crystal	symmetry	system	theory	remark	result
MoAl5	R-3c, No. 167	silver on the molybdenum site, 25% Ag	GGA-PBEsol	-	average DOS within approximately ±0.4 eV of the Fermi level 0.386 states/eV per atom
RhSn2	I4/mcm	-	r²SCAN+rVV10	-	average DOS within approximately ±0.4 eV of the Fermi level 0.345 states/eV per atom
Ag2CuAl2	R3m, No. 160	palladium on the copper site, 1 in 7	HSE	-	average DOS within approximately ±0.4 eV of the Fermi level 0.258 states/eV per atom
Ca3In4Ge2	P31m	Pb substituting for In (12-fold site), 1 in 12	rev-vdW-DF2	-	average DOS within approximately ±0.4 eV of the Fermi level 0.376 states/eV per atom
Y4O	Pm-3m, No. 221	nitrogen on the oxygen site, 1 in 8	r²SCAN	-	average DOS within approximately ±0.4 eV of the Fermi level 1.194 states/eV per atom
B2 CoGa	-	tin on the cobalt site, 1 in 16	PBEsol+SOC	-	average DOS within approximately ±0.4 eV of the Fermi level 0.576 states/eV per atom; net magnetic moment of the simulation cell (spin only) 5.943 μ_B; max. atomic spin moment ms 0.522 μ_B; magnitude of the largest atomic orbital magnetic moment 0.024 μ_B
Fe11Ni2Co2Pt	P1	close pair	r²SCAN	-	average DOS within approximately ±0.4 eV of the Fermi level 0.606 states/eV per atom; spin polarisation of the electronic states near the Fermi level -57.10 %; net magnetic moment of the simulation cell (spin only) 36.58 μ_B; max. atomic spin moment ms 3.004 μ_B
Fe2CuAl2Ga	I4/mmm, No. 139	-	GGA-PBEsol	-	average DOS within approximately ±0.4 eV of the Fermi level 0.833 states/eV per atom; spin polarisation of the electronic states near the Fermi level -12.11 %; max. atomic spin moment ms 0.151 μ_B; mixing energy relative to Fe2CuAl3 and Fe2CuGa3 in the P4/mmm structure -2.284 meV/atom
Ti2TaAlC2	P-3m1, No. 164	nitrogen on the carbon site (next to 3 Ta and 3 Ti), 1 in 16	r²SCAN+SOC	-	average DOS within approximately ±0.4 eV of the Fermi level 0.321 states/eV per atom
CoNiSi	Pnma, No. 62	-	optB86b-vdW	-	average DOS within approximately ±0.4 eV of the Fermi level 0.787 states/eV per atom
AgCu3	R-3m, No. 166	lithium on the silver site, 12.5% Li	GGA-PBEsol	-	average DOS within approximately ±0.4 eV of the Fermi level 0.277 states/eV per atom
TiTaN	P3m1, No. 156	-	optPBE-vdW	-	average DOS within approximately ±0.4 eV of the Fermi level 0.337 states/eV per atom
LaB2C6	P6/mmm, No. 191	-	GGA-PBEsol	-	average DOS within approximately ±0.4 eV of the Fermi level 0.205 states/eV per atom; GH 79.00 GPa; E_VRH 203.5 GPa; C11 565.1 GPa; C12 100.8 GPa; C13 29.94 GPa
Nb3Mo3AgAl	R3, No. 146	-	vdW-DF2	-	average DOS within approximately ±0.4 eV of the Fermi level 1.065 states/eV per atom
Ge5Si3C6	Cm, No. 8	-	HISS	-	average DOS within approximately ±0.4 eV of the Fermi level 0.033 states/eV per atom
CsRbHgF6	P3m1, No. 156	neutral fluorine vacancy defect (3-fold site), 27-atom cell	HSE	doubtful: the cells may differ in a second way, such as a distortion that only some of them made, so their differences needn't come from the stated change	average DOS within approximately ±0.4 eV of the Fermi level 0.304 states/eV per atom
Cu14AlSn	Amm2, No. 38	neutral copper vacancy defect (site 7 of 7), 48-atom cell	HISS	-	average DOS within approximately ±0.4 eV of the Fermi level 0.218 states/eV per atom
Sc3S2	R-3m, No. 166	neutral argon interstitial, 35-atom cell	r²SCAN+D3(BJ)	-	average DOS within approximately ±0.4 eV of the Fermi level 0.598 states/eV per atom
RhCoNi4Al6	Pmm2, No. 25	neutral nickel vacancy defect (site 2 of 4), 24-atom cell	HSE	-	average DOS within approximately ±0.4 eV of the Fermi level 0.210 states/eV per atom; spin polarisation of the electronic states near the Fermi level 18.75 %; net magnetic moment of the simulation cell (spin only) 3.986 μ_B; max. atomic spin moment ms 1.487 μ_B
V3P	I-4, No. 82	neutral carbon interstitial, 32-atom cell	GGA-PBEsol	-	average DOS within approximately ±0.4 eV of the Fermi level 0.833 states/eV per atom
Ti3Co2	P4/mmm	Ir substituting for Co (13-fold site), 1 in 16	r²SCAN	-	average DOS within approximately ±0.4 eV of the Fermi level 0.786 states/eV per atom; spin polarisation of the electronic states near the Fermi level 34.31 %; max. atomic spin moment ms 1.403 μ_B
LiMn3S4F2	P-3m1, No. 164	germanium on the manganese site (next to 3 F and 3 S), 1 in 9	HSE	-	average DOS within approximately ±0.4 eV of the Fermi level 0.167 states/eV per atom; spin polarisation of the electronic states near the Fermi level 98.82 %; net magnetic moment of the simulation cell (spin only) 31 μ_B; max. atomic spin moment ms 4.297 μ_B
CaTaNb2O8	Cm, No. 8	-	GGA-PBEsol	-	average DOS within approximately ±0.4 eV of the Fermi level 0.277 states/eV per atom; mixing energy relative to CaNb3O8 and CaTa3O8 in the Cm structure -1.339 meV/atom
pašavaite (Pd3Pb2Te2)	-	neutral palladium vacancy defect (10-fold site), 28-atom cell	r²SCAN+rVV10	-	average DOS within approximately ±0.4 eV of the Fermi level 0.310 states/eV per atom